| Formula | System | Functional | Remark | Result |
|---|---|---|---|---|
| bare MgO(100) | etch step *Mg + *OH + HBr(g) → *Mg-Br + H2O(g) (HBr turning OH into H2O; once the site has reacted with 1 HBr), 1.41 nm² cell | r²SCAN+rVV10 | - | highest occupied level of the slab (after the step, with any gaseous product gone, relative to vacuum) -5.76 eV; lowest unoccupied level of the slab (after the step, with any gaseous product gone, relative to vacuum) -2.60 eV; change in the cell's outward dipole (after the step, with any gaseous product gone, from the surface before the step) -0.24 e Å |
| substrate-free ZrO2 film 5 cation layers thick, cut parallel to the (110) plane of the monoclinic P21/c crystal | before adsorption | HSE06 on r²SCAN+rVV10 geometries | this method missed its lab check; the k-mesh can miss a band edge | ionisation energy (from the bulk band edge, face with the higher vacuum level) 6.82 eV; ionisation energy (from the bulk band edge, face with the lower vacuum level) 6.79 eV |
| isolated system of one neutral niobium atom and one neutral palladium atom | lowest state found, head-on (180° c.m. scattering), c.m. energies | scalar-relativistic Hartree-Fock | not checked against measurements | distance of closest approach (at 1000 eV) 0.685 Å; distance of closest approach (at 3000 eV) 0.4847 Å |
| clean Ir(111) surface | reaction SiMe3(NMe2) → SiMe3* + NMe2* (SiMe3(NMe2) = (dimethylamino)trimethylsilane), surface cell area 1.02 nm² | rev-vdW-DF2//r²SCAN+rVV10 | r2SCAN+rVV10 missed its lab check on barriers; a structure isn't fully relaxed | activation barrier (from the adsorbed state) 1.05 eV; transition-state energy (relative to the separated reactants) -0.03 eV |